DFT results

Task: estimate the DFT-r2SCAN result for the (01-18) surface of PbSc3Te6 (R-3).
Answer: surface energy σ 0.3 J/m^2

Task: estimate the a fit to the RPA's screening (on r2SCAN's bands) result for calcium ferrite-type CaAl2O4 (Pnma, No. 62).
Answer: inverse screening length 1.50 Å⁻¹